DFT results

Task: estimate the r²SCAN result for the copper oxide Cu11O3 (C2/c).
Answer: mass density 7.29 g/cm3, energy relative to competing phases 74 meV per atom, cohesive energy per atom 3.93 eV per atom and density of states at the Fermi level 0.14 per eV per atom

Task: estimate the r²SCAN result for KLa12BiSn2O24 (R3).
Answer: mass density 5.90 g/cm3, energy relative to competing phases 123 meV per atom and cohesive energy per atom 6.23 eV per atom